Calculated properties

[HSE06] Ti5Zn4Al (P4/mmm), (110) surface, 7.9 Å film: N(E) within ~0.2 eV of EF = 0.391 states/eV per atom, spin polarisation in the vicinity of the Fermi level = 0.74 %, largest local spin magnetic moment μ_spin = 1.438 μ_B
[r2SCAN] Zr2VFe3 (P63/mmc), (10-10) surface, 4.3 Å film (remark: doubtful): N(E) within ~0.2 eV of EF = 1.008 states/eV per atom, spin polarisation in the vicinity of the Fermi level = -6.53 %, largest local spin magnetic moment μ_spin = 2.803 μ_B
[PBEsol+SOC] CoNi2Al2, (001) film, about 7 Å thick (on the ordered crystal's own axes), with Cu for the outermost Ni: N(E) within ~0.2 eV of EF = 0.413 states/eV per atom, largest local spin magnetic moment μ_spin = 0.311 μ_B, maximum magnitude of the site-projected orbital moment = 0.009 μ_B
[r2SCAN+D3(BJ)-ATM] AgTiZr (P4/nmm): N(E) within ~0.2 eV of EF = 0.757 states/eV per atom